DFT results

TlGa3(BO3)4 (R32); r2SCAN+rVV10; ΔH_f: -2.23 eV/atom